DFT results

CsRbO2 in C2221 was studied in r²SCAN+D3(BJ)-ATM, where its mean electron mass equals 1.11 m_e.